Calculated properties

TASK run on O-vacancy defect near the interface of an amorphous HfO₂ film on amorphous SiO₂, distance from interface 1 into the amorphous SiO₂: 1.5 Å (remark: one site in one model; shallow levels aren't counted; the carrier is trapped on other atoms nearby) finished: q(EF = E_VBM), a-HfO₂ = 2 e, charge state of lowest formation energy at the conduction band minimum of amorphous HfO₂ = -2 e